DFT results

r²SCAN run on diplatinum silicide (I4/mmm), wavelength: 633, thickness: 10 finished: yellowness b* = 3, chroma C* = 4, share of sunlight that a flat surface absorbs = 33 %, transmittance of daylight through a film 10 nm thick = 27 %, width of the hyperbolic range of photon energy = 0.00 eV, contrast of the reflectance between polarisations at 633 nm = 21 points
r²SCAN run on Pd3Ca2Ge (R-3m), wavelength: 1240, thickness: 10 finished: yellowness b* = 10, chroma C* = 10, share of sunlight that a flat surface absorbs = 37 %, transmittance of daylight through a film 10 nm thick = 35 %, width of the hyperbolic range of photon energy = 0.00 eV, contrast of the reflectance between polarisations at 1240 nm = 8 points
GGA-PBEsol run on Sn3Zr5 (P63/mcm), wavelength: 1550, thickness: 10 finished: yellowness b* = 7, chroma C* = 7, share of sunlight that a flat surface absorbs = 47 %, transmittance of daylight through a film 10 nm thick = 24 %, width of the hyperbolic range of photon energy = 0.00 eV, contrast of the reflectance between polarisations at 1550 nm = 13 points
r2SCAN+rVV10 run on In3Te2Se2 (C2/m), wavelength: 633, thickness: 10 finished: yellowness b* = -11, chroma C* = 11, share of sunlight that a flat surface absorbs = 61 %, transmittance of daylight through a film 10 nm thick = 47 %, width of the hyperbolic range of photon energy = 0.03 eV, contrast of the reflectance between polarisations at 633 nm = 5 points
r²SCAN run on Ta8NiC4S8 (P-3m1), wavelength: 555, thickness: 200 finished: yellowness b* = -8, chroma C* = 8, share of sunlight that a flat surface absorbs = 52 %, transmittance of daylight through a film 200 nm thick = 1 %, width of the hyperbolic range of photon energy = 0.79 eV, contrast of the reflectance between polarisations at 555 nm = 17 points
GGA-PBEsol run on Al4Pt2Co (R-3m), wavelength: 633, thickness: 10 finished: yellowness b* = 6, chroma C* = 8, share of sunlight that a flat surface absorbs = 42 %, transmittance of daylight through a film 10 nm thick = 25 %, width of the hyperbolic range of photon energy = 0.00 eV, contrast of the reflectance between polarisations at 633 nm = 2 points
GGA-PBEsol run on Bi2Sn2La5 (Cmce), wavelength: 633, thickness: 10 finished: yellowness b* = 3, chroma C* = 3, share of sunlight that a flat surface absorbs = 54 %, transmittance of daylight through a film 10 nm thick = 28 %, width of the hyperbolic range of photon energy = 0.00 eV, contrast of the reflectance between polarisations at 633 nm = 1 points
GGA-PBEsol run on Bi2ZnTi4 (I4/mcm), wavelength: 555, thickness: 200 finished: yellowness b* = 1, chroma C* = 1, share of sunlight that a flat surface absorbs = 48 %, transmittance of daylight through a film 200 nm thick = 0.00 %, width of the hyperbolic range of photon energy = 0.00 eV, contrast of the reflectance between polarisations at 555 nm = 1 points
r²SCAN run on InNiSb (F-43m), wavelength: 633, thickness: 10 finished: yellowness b* = 7, chroma C* = 10, share of sunlight that a flat surface absorbs = 44 %, transmittance of daylight through a film 10 nm thick = 12 %, width of the hyperbolic range of photon energy = 0.00 eV, contrast of the reflectance between polarisations at 633 nm = 0 points
r²SCAN run on In2Y5O2 (Imma), wavelength: 633, thickness: 10 finished: yellowness b* = 3, chroma C* = 4, share of sunlight that a flat surface absorbs = 52 %, transmittance of daylight through a film 10 nm thick = 33 %, width of the hyperbolic range of photon energy = 0.00 eV, contrast of the reflectance between polarisations at 633 nm = 5 points